| Formula | System | Theory | Result |
|---|---|---|---|
| zincblende Si0.5Sn0.5 | - | PBEsol0 | computed band gap 1.65 eV |
| Zr2S2SeTe | sheet | r²SCAN+SOC | electron affinity 5.01 eV |